Computed values

DFT (PBEsol) gives Pb2TiSnO6 (P4/mmm) a K0 of 177 GPa.
r2SCAN meta-GGA gives the (110) surface of Ca5ZnIn4 (P4/mmm) (5.3 Å film) (remark: doubtful: the cells may differ in a second way, such as a distortion that only some of them made, so their differences needn't come from the stated change) a surface energy σ of 0.68 J m-2.
r2SCAN meta-GGA predicts that Ca substituting for Ba in KBaSb (P63/mmc) (1 in 12) has a cell parameter a of 5.998 Å, a c of 7.422 Å, an average distance from the dopant site to its 11 nearest neighbors of 3.668 Å and a volumetric strain based on volume per atom of -1.431 %.
SevenNet-0 (machine-learned potential) predicts that the V_Ta^{×} defect in Ta2W9Mo (I4/mmm) (24 atoms per supercell, pure elements as reference) has a formation energy E_f of 3.51 eV.
HSE06 hybrid DFT gives Ba2AgSbO6 (I4/m) a K0 of 112 GPa.
HISS predicts that the (110) surface of YbPb (P4/mmm) (7.5 Å film) has a calculated bandgap of 0.00 eV.
DFT (PBEsol) gives ZrTaNb2 (P4/mmm) an average DOS within approximately ±0.4 eV of the Fermi level of 1.469 states/eV per atom, a Hill-averaged shear modulus GH of 32.55 GPa, a Hill Young's modulus EH of 91.04 GPa, an elastic stiffness constant C11 of 210.6 GPa, an elastic stiffness constant C12 of 128.1 GPa and an elastic stiffness constant C13 of 120.6 GPa.
r2SCAN meta-GGA predicts that the V_Pb^{×} defect (site 1 of 4) in Pb7Se6Te (R-3m) (42 atoms per supercell, pure elements as reference) has a formation energy E_f of 2.31 eV.
PET-OMat-S (machine-learned potential) gives the Ge_Ga defect in Ru3FeGa2 (P4/mmm) (1 of 8 replaced) a substitution energy of 0.00 eV.
DFT-LDA gives GaAlBAs3 (Imm2) a harmonic average of the effective mass of holes over crystal directions of 0.166 m₀.
HSE06 hybrid DFT predicts that the V_Pd^{×} defect (next to 4 Al and 8 Pd) in Pd5Au2Al (I4/mmm) (32 atoms per supercell, pure elements as reference) (remark: doubtful: it includes the strain energy of another functional's geometry) has a formation energy E_f of 0.97 eV.
MVS gives the Se_S defect (site 7 of 10) in Ta3NbMoS10 (Cm) (1 of 30 replaced) (remark: doubtful: the average over energy may be far from the value at the Fermi level itself, and can even change the other way) an average DOS within approximately ±0.4 eV of the Fermi level of 0.503 states/eV per atom.